Calculated properties

With GGA-PBE, we obtain for the (111) surface of NiTi2 (Fm-3m) (13.5 Å film) a calculated energy band gap of 0.00 eV. Calculations on Bi at the Pd position (site 2 of 3) in palladium(II) selenide (P4$_{2}$/m) (substituted fraction x = 1/16) with r2SCAN+SOC (remark: doubtful: the average over energy may be far from the value at the Fermi level itself, and can even change the other way) yield a mean density of states in a window of roughly ±0.4 eV centred on E$_{F}$ of 0.221 states/eV per atom.